Computed values

CsBr2 (space group I4/mmm), (110) surface, 10.3 Å film | hybrid DFT (HSE06) | calculated E_gap 3.2 eV
rhombohedral Sc3HfPd4 (space group R-3m, #166) | SevenNet-0 (machine-learned potential) (remark: without LO-TO splitting) | maximum zone-center phonon frequency (no LO-TO splitting) 155 cm⁻¹